crystal & case & functional & remark & width of a shear domain wall (Frenkel-Kontorova model) [nm] \\
\hline
parallel GaS bilayer along the AbbA BccB → AbbA CaaC sliding path & biaxial strain ε = +2%, site order: bottom to top, uppercase = anion & rev-vdW-DF2 & the same calculation in r2SCAN+rVV10 missed its lab check & 4.03 \\
two α-In$_2$Se$_3$-type In$_2$S$_3$ layers, the upper one fourfold side up and the lower one fourfold side down, sliding from AbBcA BaCcB to AbBcA CbAaC stacking & biaxial strain ε = -2%, site order: bottom to top, uppercase = anion & optB86b-vdW & the same calculation in r2SCAN+rVV10 missed its lab check; a layer's own planes slip at some shifts, so it may keep its form only by symmetry & 3.46 \\
a bilayer of MoSSe (S-Mo-Se from the bottom) on MoSSe (Se-Mo-S from the bottom) sliding from AbA BcB to AbA CaC stacking & under a vertical pressure of 4 GPa, sites lettered from the bottom, anions in capitals & LDA & the same calculation in r2SCAN+rVV10 missed its lab check & 2.26 \\
AbBcBbA BcCaCcB → AbBcBbA CaAbAaC interlayer slide in parallel bilayer MoSi$_2$N$_4$ & layers pressed together at 1 GPa, registry given from bottom to top, anions as capital letters & rev-vdW-DF2 & the same calculation in r2SCAN+rVV10 missed its lab check & 6.41 \\
bilayer of H-MoSeTe (Se-Mo-Te from the bottom) on H-MoSeTe (Te-Mo-Se from the bottom) sliding from AbA BcB to AbA CaC stacking & site order: bottom to top, uppercase = anion & rev-vdW-DF2 & the same calculation in r2SCAN+rVV10 missed its lab check; sensitive to the choice of valence shells & 3.42 \\
a bilayer of GaSe-type GaInTe2 (Te-Ga-In-Te from the bottom) on GaSe-type GaInTe2 (Te-In-Ga-Te from the bottom) sliding from AbbA BccB to AbbA CaaC stacking & sites lettered from the bottom, anions in capitals & r2SCAN+rVV10 & this method missed its lab check & 3.70 \\
WSSe bilayer sliding from AbA BcB to AbA CaC stacking, lower layer Se-W-S and upper layer S-W-Se from the bottom & biaxial strain ε = +4%, site order: bottom to top, uppercase = anion & r2SCAN+rVV10 & this method missed its lab check & 3.77 \\